When SOF2 (space group Pca21) is calculated with DFT-LDA (remark: doubtful: it relaxed to a cell whose proportions differ from the given one's by over 8%), the calculated lowest direct bandgap is 3.968 eV.

We ran PET-OMat-S (machine-learned potential) on ScZrRuRh (space group F-43m) (remark: without LO-TO splitting) and found that its ω_max(Γ) is 244 cm^-1.